According to DFT (PBEsol), Ge2STe in Cm (+0.5% biaxial strain in the (100) plane) has an energy difference ΔE with respect to the unstrained lattice of 0.348 meV/atom and an average in-plane stress (tensile positive) of 0.495 GPa.